{"formula": "NiPt", "sg": "R-3m", "case": "(10-10) surface, 6.2 Å film", "xc": "LDA", "WF [eV]": 5.61}
{"formula": "TaC", "sg": "F-43m", "case": "(110) surface, 13.6 Å film", "measured": "TaC (Fm-3m): work function = 3.93 eV (298 K)", "xc": "PBEsol", "WF [eV]": 4.16}
{"formula": "Ti2MoAl", "sg": "Fm-3m", "case": "(110) surface plane, 4.4 Å film", "xc": "PBEsol", "WF [eV]": 4.27}
{"formula": "ZrN", "case": "(10-10) film, about 8 Å thick", "xc": "HSE06", "remark": "doubtful: this k-mesh is coarse for a metal", "WF [eV]": 3.47}
{"formula": "Ni2Cu3", "case": "(001) thin film, about 12 Å thick ({110} on the underlying cubic axes)", "xc": "LDA", "WF [eV]": 5.07}
{"formula": "SnSe", "case": "(001) thin film, about 12 Å thick, with Te for the outermost Se", "xc": "LDA", "remark": "doubtful", "WF [eV]": 4.11}
{"formula": "ZrSeTe", "case": "sheet", "xc": "PBEsol", "WF [eV]": 4.95}
{"formula": "rock-salt TiN", "sg": "Fm-3m", "case": "(110) surface plane, 9.0 Å film", "measured": "TiN (Fm-3m): work function = 4.6 eV", "xc": "PBE", "WF [eV]": 3.08}
{"formula": "Ce2Al2GeSi", "sg": "Imm2", "case": "(010) surface plane, 4.2 Å film", "xc": "PBE", "WF [eV]": 3.21}
{"formula": "NiAl3", "sg": "R-3m", "case": "(11-20) surface plane, 8.4 Å film", "xc": "PBEsol", "WF [eV]": 4.22}
{"formula": "TaNb2N3", "case": "(10-10) thin film, about 7 Å thick ({11-20} on the underlying hexagonal axes), with As for the outermost N", "xc": "r2SCAN", "WF [eV]": 4.26}
{"formula": "rutile VO2", "sg": "P42/mnm", "case": "(100) surface plane, 6.8 Å film", "measured": "VO2 (P21/c): work function = 4.81 eV", "xc": "PBEsol", "WF [eV]": 5.73}
{"formula": "TaWN2", "sg": "Imm2", "case": "(100) surface plane, 5.8 Å film", "xc": "PBEsol", "WF [eV]": 4.57}
{"formula": "TiGeSi", "case": "(010) thin film, about 8 Å thick (on the ordered crystal's own axes)", "xc": "LDA", "WF [eV]": 4.69}
{"formula": "IrIn2", "sg": "Fddd", "case": "(010) surface plane, 10.0 Å film", "xc": "PBEsol", "WF [eV]": 4.36}
{"formula": "Ce2NAs", "sg": "R-3m", "case": "(11-20) surface plane, 5.6 Å film", "xc": "r2SCAN", "WF [eV]": 2.93}
{"formula": "RhCo", "sg": "R-3m", "case": "(10-10) surface plane, 5.3 Å film", "xc": "PBE", "WF [eV]": 4.64}
{"formula": "Mo2As2O", "sg": "R-3m", "case": "(0001) surface plane, 18.9 Å film", "xc": "r2SCAN", "WF [eV]": 4.79}
{"formula": "La", "case": "(0001) thin film, about 9 Å thick, with Y for the outermost La", "xc": "LDA", "WF [eV]": 3.44}
{"formula": "PtNiSi2", "sg": "Pmn21", "case": "(100) surface, 3.5 Å film", "xc": "PBE", "WF [eV]": 4.57}
{"formula": "AuCuSn2", "sg": "P-6m2", "case": "(11-20) surface, 10.6 Å film", "xc": "PBEsol", "WF [eV]": 4.39}
{"formula": "CuAuSn", "case": "(001) film, about 13 Å thick, with Sb for the outermost Sn", "xc": "PBEsol", "WF [eV]": 4.70}
{"formula": "W6Mo", "sg": "C2/m", "case": "(110) surface plane, 8.6 Å film", "xc": "PBEsol", "WF [eV]": 4.64}
{"formula": "WRuN", "sg": "P4/nmm", "case": "(100) surface plane, 7.0 Å film", "xc": "r2SCAN+rVV10", "WF [eV]": 4.66}
{"formula": "ordered NbAs0.5P0.5", "sg": "Imm2", "case": "(010) surface plane, 5.1 Å film", "xc": "PBE", "WF [eV]": 4.15}
{"formula": "YMnAl", "case": "(100) thin film, about 10 Å thick (on the ordered crystal's own axes), with Ga for the outermost Al", "xc": "PBE", "WF [eV]": 3.65}
{"formula": "InS", "sg": "Pnnm", "case": "(010) surface plane, 10.7 Å film", "xc": "PBE", "WF [eV]": 4.28}
{"formula": "TiVGe2Si2", "sg": "C2", "case": "(100) surface, 8.3 Å film", "xc": "r2SCAN", "WF [eV]": 4.31}
{"formula": "tetrataenite (NiFe)", "case": "(110) surface plane, 5.3 Å film", "xc": "PBE", "WF [eV]": 4.65}
{"formula": "MoFeP", "sg": "Pnma", "case": "(010) surface, 7.3 Å film", "xc": "PBEsol", "WF [eV]": 4.68}
{"formula": "Mn2CdSi", "sg": "P4/mmm", "case": "(110) surface, 7.7 Å film", "xc": "RPBE", "WF [eV]": 3.97}
{"formula": "B20 CoSi", "sg": "P213", "case": "(001) surface plane, 4.4 Å film", "measured": "CoSi (P213): work function = 4.87 eV (polycrystal)", "xc": "rSCAN", "WF [eV]": 4.74}